Compound & Symmetry & System & Method & Strain component in the direction normal to (0001) [%] \\
\hline
BiGeSb3Te7 & P3m1 & -1.5% biaxial strain in the (0001) plane & r2SCAN+rVV10 & 1.692 \\